Simulation summary

## ZrS₂ in R-3m
HSE06 with spin–orbit coupling results
undoped Seebeck coefficient with scattering by density of states (900 K): -91 μV/K

## CrBO3 in R-3c, at 300 K
r2SCAN+U results
frequency below which heat is carried (50%): 148 cm-1
frequency below which heat is carried (90%): 299 cm-1

## KLa2NbO6 in C2/m, holes
HSE06 with spin–orbit coupling results
remark: The holes are so heavy that they may hop rather than move in bands, which the calculation assumes
Seebeck coefficient at 600 K (doping 1e+18 per cm³): 813 μV/K
Seebeck coefficient at 600 K (doping 1e+19 per cm³): 614 μV/K
Seebeck coefficient at 600 K (doping 1e+20 per cm³): 416 μV/K
Seebeck coefficient at 600 K (doping 1e+21 per cm³): 217 μV/K

## NdSeF in P4/nmm, T/K = 600
DFT-r2SCAN results
frequency below which heat is carried in 100 nm grains (50%): 76 cm-1
frequency below which heat is carried in 100 nm grains (90%): 176 cm-1